ScFe₂NiC (space group No. 123) | r2SCAN meta-GGA | minimum nickel–carbon bond distance d_min 1.94 Å | minimum iron–carbon bond distance d_min 1.95 Å | minimum scandium–iron bond distance d_min 2.75 Å
Cs₄FeSe₄ (space group No. 137) | r2SCAN+rVV10 | minimum iron–selenium bond distance d_min 2.33 Å | minimum cesium–selenium bond distance d_min 3.62 Å
Nb4AlC2 (space group Cmcm) | r2SCAN meta-GGA | minimum niobium–carbon bond distance d_min 2.18 Å | minimum niobium–aluminum bond distance d_min 2.62 Å
La₃Ni₂Sn₇ (space group No. 65) | r2SCAN meta-GGA | minimum nickel–tin bond distance d_min 2.47 Å | minimum lanthanum–tin bond distance d_min 3.23 Å
ScTiP (space group No. 129) | r2SCAN meta-GGA | minimum titanium–phosphorus bond distance d_min 2.61 Å | minimum scandium–phosphorus bond distance d_min 2.75 Å
Al₇Se₁₀ (space group No. 155) | r2SCAN+rVV10 | minimum aluminum–selenium bond distance d_min 2.33 Å
Sc₂SbTe (space group No. 166) | r2SCAN+rVV10 | minimum scandium–antimony bond distance d_min 2.88 Å | minimum scandium–tellurium bond distance d_min 2.98 Å
CH₃N₅ (space group No. 19) | r2SCAN+rVV10 | minimum hydrogen–nitrogen bond distance d_min 1.01 Å | shortest N–N bond length 1.28 Å | minimum carbon–nitrogen bond distance d_min 1.33 Å
Y3CuGa12 (space group P4/mmm) | r2SCAN meta-GGA | minimum copper–gallium bond distance d_min 2.72 Å | shortest Ga–Ga bond length 2.72 Å | minimum yttrium–gallium bond distance d_min 2.95 Å
Na3Dy3PaS8 (space group R-3m) | r2SCAN meta-GGA | minimum protactinium–sulfur bond distance d_min 2.73 Å | minimum dysprosium–sulfur bond distance d_min 2.75 Å | minimum sodium–sulfur bond distance d_min 2.93 Å
Mn₂CoB₂ (space group No. 127) | r2SCAN meta-GGA | shortest B–B bond length 1.79 Å | minimum cobalt–boron bond distance d_min 2.21 Å | minimum manganese–boron bond distance d_min 2.22 Å
Y₃Rh₃Zn (space group No. 63) | r2SCAN meta-GGA | minimum rhodium–zinc bond distance d_min 2.55 Å | shortest Rh–Rh bond length 2.71 Å | minimum yttrium–rhodium bond distance d_min 2.82 Å
Co₇NiP₄ (space group No. 6) | r2SCAN meta-GGA | minimum cobalt–phosphorus bond distance d_min 2.10 Å | minimum nickel–phosphorus bond distance d_min 2.24 Å
MoIrGa (space group No. 107) | r2SCAN meta-GGA | minimum iridium–gallium bond distance d_min 2.65 Å | minimum molybdenum–iridium bond distance d_min 2.70 Å
Mn3Ir (space group Cmcm) | r2SCAN meta-GGA | shortest Mn–Mn bond length 2.63 Å | minimum manganese–iridium bond distance d_min 2.68 Å
Ca₂Au₅Zn₁₂ (space group No. 166) | r2SCAN meta-GGA | shortest Zn–Zn bond length 2.60 Å | minimum gold–zinc bond distance d_min 2.61 Å | shortest Au–Au bond length 2.79 Å | minimum calcium–gold bond distance d_min 3.04 Å
Cr₂NbSe₆ (space group No. 12) | r2SCAN+rVV10 | minimum chromium–selenium bond distance d_min 2.49 Å | minimum niobium–selenium bond distance d_min 2.56 Å
TiSe₂ (space group No. 194) | r2SCAN+rVV10 | minimum titanium–selenium bond distance d_min 2.54 Å
La₆PSe₂S₃ (space group No. 12) | r2SCAN+rVV10 | minimum lanthanum–sulfur bond distance d_min 2.91 Å | minimum lanthanum–phosphorus bond distance d_min 2.95 Å | minimum lanthanum–selenium bond distance d_min 3.04 Å
BaSr₂LaPd (space group No. 123) | r2SCAN meta-GGA | minimum lanthanum–palladium bond distance d_min 2.84 Å | minimum strontium–palladium bond distance d_min 3.13 Å | minimum barium–strontium bond distance d_min 4.23 Å
TlCoVS3 (space group P21/m) | r2SCAN meta-GGA | minimum cobalt–sulfur bond distance d_min 2.19 Å | minimum vanadium–sulfur bond distance d_min 2.38 Å | minimum thallium–sulfur bond distance d_min 2.99 Å
Y3Ni2 (space group Cmmm) | r2SCAN meta-GGA | shortest Ni–Ni bond length 2.57 Å | minimum yttrium–nickel bond distance d_min 2.82 Å
Hf₂Zr₆Fe (space group No. 189) | r2SCAN meta-GGA | minimum zirconium–iron bond distance d_min 2.62 Å | minimum hafnium–zirconium bond distance d_min 3.06 Å
V₆O₇F₅ (space group No. 5) | r2SCAN+U | minimum vanadium–oxygen bond distance d_min 1.85 Å | minimum vanadium–fluorine bond distance d_min 2.02 Å
Zn₂Al₂Sn (space group No. 139) | r2SCAN meta-GGA | shortest Zn–Zn bond length 2.43 Å | minimum zinc–aluminum bond distance d_min 2.61 Å | minimum zinc–tin bond distance d_min 3.09 Å
Pd6SbAs2 (space group C2/m) | r2SCAN meta-GGA | minimum palladium–arsenic bond distance d_min 2.50 Å | minimum palladium–antimony bond distance d_min 2.67 Å
Rb₂KAlF₆ (space group No. 225) | r2SCAN meta-GGA | minimum aluminum–fluorine bond distance d_min 1.82 Å | minimum potassium–fluorine bond distance d_min 2.51 Å | minimum rubidium–fluorine bond distance d_min 3.08 Å
V2Mo8Al (space group C2/m) | r2SCAN meta-GGA | minimum vanadium–molybdenum bond distance d_min 2.63 Å | shortest Mo–Mo bond length 2.64 Å | minimum molybdenum–aluminum bond distance d_min 2.72 Å
NaCuPuS3 (space group Cmcm) | r2SCAN meta-GGA | minimum copper–sulfur bond distance d_min 2.27 Å | minimum plutonium–sulfur bond distance d_min 2.69 Å | minimum sodium–sulfur bond distance d_min 2.96 Å
LaScCu₃ (space group No. 63) | r2SCAN meta-GGA | shortest Cu–Cu bond length 2.49 Å | minimum scandium–copper bond distance d_min 2.73 Å | minimum lanthanum–copper bond distance d_min 3.06 Å
CH₆Cl₃HgN (space group No. 145) | r2SCAN+rVV10 | minimum nitrogen–hydrogen bond distance d_min 1.02 Å | minimum hydrogen–carbon bond distance d_min 1.09 Å | minimum hydrogen–chlorine bond distance d_min 2.20 Å | minimum mercury–chlorine bond distance d_min 2.37 Å
La₂Rh₃AuSb₄ (space group No. 115) | r2SCAN meta-GGA | minimum rhodium–antimony bond distance d_min 2.58 Å | minimum gold–antimony bond distance d_min 2.73 Å | minimum lanthanum–antimony bond distance d_min 3.47 Å